Calculated properties

At the DFT (PBEsol) level, YZr3 in P4/mmm (remark: doubtful) shows a phonon-limited in-plane resistivity ρ$_{ab}$ at room temperature of 79.69 μΩ cm, a phonon contribution to the c-axis resistivity at room temperature of 76.50 μΩ cm, an electron-phonon mass enhancement parameter λ of 1.294 and an electron MFP at room temperature of 1.479 nm. At the DFT (r2SCAN) level, SrCa$_2$Zn$_2$Ga$_2$ in R$\bar{3}$m shows a phonon-limited in-plane resistivity ρ$_{ab}$ at room temperature of 38.15 μΩ cm, a phonon contribution to the c-axis resistivity at room temperature of 64.79 μΩ cm, an electron-phonon mass enhancement parameter λ of 0.338 and an electron MFP at room temperature of 7.699 nm. At the DFT (r2SCAN) level, SrRhGe$_3$ in I4mm shows a phonon-limited in-plane resistivity ρ$_{ab}$ at room temperature of 30.93 μΩ cm, a phonon contribution to the c-axis resistivity at room temperature of 23.09 μΩ cm, an electron-phonon mass enhancement parameter λ of 0.449 and an electron MFP at room temperature of 7.629 nm. At the DFT (r2SCAN) level, Pd$_2$Si (palladium silicide) in P$\bar{6}$2m shows a phonon-limited in-plane resistivity ρ$_{ab}$ at room temperature of 24.65 μΩ cm, a phonon contribution to the c-axis resistivity at room temperature of 18.00 μΩ cm, an electron-phonon mass enhancement parameter λ of 0.359 and an electron MFP at room temperature of 9.042 nm. In the lab, it shows a resistivity of 18.91 μΩ cm (single crystal, in the basal plane, 293 K) and a resistivity of 13.7 μΩ cm (Fe2P type, single crystal, along c, 298 K). At the DFT (r2SCAN) level, BaPtAl$_2$ in R$\bar{3}$m shows a phonon-limited in-plane resistivity ρ$_{ab}$ at room temperature of 30.52 μΩ cm, a phonon contribution to the c-axis resistivity at room temperature of 198.1 μΩ cm, an electron-phonon mass enhancement parameter λ of 0.913 and an electron MFP at room temperature of 3.804 nm. According to DFT (r2SCAN), CaTiNbIr$_2$ in I$\bar{4}$m2 has a phonon-limited in-plane resistivity ρ$_{ab}$ at room temperature of 26.03 μΩ cm, a phonon contribution to the c-axis resistivity at room temperature of 25.09 μΩ cm, an electron-phonon mass enhancement parameter λ of 0.246 and an electron MFP at room temperature of 7.641 nm. At the DFT (r2SCAN) level, TaNb2Ga in P4/mmm shows a phonon-limited in-plane resistivity ρ$_{ab}$ at room temperature of 24.65 μΩ cm, a phonon contribution to the c-axis resistivity at room temperature of 17.36 μΩ cm, an electron-phonon mass enhancement parameter λ of 0.252 and an electron MFP at room temperature of 8.582 nm. At the DFT (r2SCAN) level, ZrNbCSi in P$\bar{3}$m1 shows a phonon-limited in-plane resistivity ρ$_{ab}$ at room temperature of 31.99 μΩ cm, a phonon contribution to the c-axis resistivity at room temperature of 40.17 μΩ cm, an electron-phonon mass enhancement parameter λ of 0.470 and an electron MFP at room temperature of 5.310 nm.